| crystal | space group | system | functional | remark | result |
|---|---|---|---|---|---|
| bulk Janus 2H-MoSSe | - | - | LDA | - | conduction-band effective mass 0.58 m_e |
| HfSnPt2Se8 | P2/m | V substituting for Hf, 1 in 4 | r²SCAN+rVV10 | doubtful: the moment doesn't fit the electron count, so bands are partly filled on this k-mesh | net spin magnetic moment per cell 1.25 μ_B; largest local spin magnetic moment μ_spin 1.819 μ_B |
| Sr2Ag4BiSb3 | C222 | Ga substituting for Sb (4-fold site), 1 in 9 | r2SCAN | doubtful | substitutional energy 0.34 eV |
| WV₂O₆ (tungsten vanadium oxide) | No. 136 | (001) surface, t_film = 12.9 Å | PBEsol | - | magnetization M 0.37 μB per atom |
| Al₃VO₆ (aluminum vanadium oxide) | No. 8 | - | r2SCAN | - | average nearest-neighbor distance around Al (CN = 4) 1.867 angstrom; average nearest-neighbor distance around V (CN = 4) 1.917 angstrom |
| VCr5 | Cmmm | - | r2SCAN | - | unit-cell parameter a 4.032 angstrom; lattice parameter b 12.09 angstrom; c 2.851 angstrom |
| In₂GaAl₃Sb₆ (indium gallium aluminum antimonide) | No. 25 | Sn replacing Al (SnAl) (site 1 of 2), substitution level 1/6 | PBEsol+D3(BJ) | doubtful: it includes the strain energy of another functional's geometry | substitutional energy 0.69 eV |
| B2 C1 S1(110) surface | No. 122 | t_film = 5.8 Å | r²SCAN+rVV10 | - | CBM depth below vacuum 4.13 eV |